We ran anisotropic Eliashberg theory in r2SCAN on CsCl-type TbAl and found that its anisotropic Eliashberg Tc (r2SCAN) is 0.0 K.
We ran r2SCAN+U with independent particles and r2SCAN+U's gap, where absorption reaches 1 per μm on Ca2FeOsO6 (space group Cm) (gap: own, wavelength: 589, thickness: 50) (remark: by direct transitions alone, 0.08 eV above the indirect gap) and found that its optical absorption edge taken at α = 1 μm⁻¹ is 1.30 eV.